According to PBE+D3(BJ), NbMoWS6 (P1) has a DOS near EF (about ±0.2 eV) of 0.360 states/eV per atom. According to HSE06@PBE, a thin film exposing the (0001) face of silicon nitride (t ≈ 7 Å, outermost N atoms replaced with P) has a theoretical band gap of 2.81 eV.